* (110) surface of silicon with every outermost atom terminated by a single hydrogen atom, etch step (*Si)(*SiH)2SiH + HF(g) + H2O(g) → (*Si)(*SiH)SiHF + *SiH2 + H2O(g) (HF breaking the Si-Si chain bond, with H2O as the proton's relay), computational cell spanning 1.25 nm² in the surface plane: transition-state theory on rev-vdW-DF2//r2SCAN+rVV10 (remark: r2SCAN+rVV10 missed its lab check on barriers; a lower path may exist) log10 of the rate constant of crossing the barrier in s⁻¹ (from the adsorbed state, 25 °C) -19.2, log10 of the rate constant of crossing the barrier in s⁻¹ (from the adsorbed state, 250 °C) -6.6, log10 of the rate constant of crossing the barrier in s⁻¹ (from the adsorbed state, 600 °C) 0.1